Simulation summary

Calculations on bond scission in CH₃CH₂CH* yielding CH₃CH₂C* + H* on Si-terminated HfSi(210) (axes chosen so that b < c < a) with RPBE//rev-vdW-DF2 yield an activation energy from the adsorbed reactant of 1.10 eV.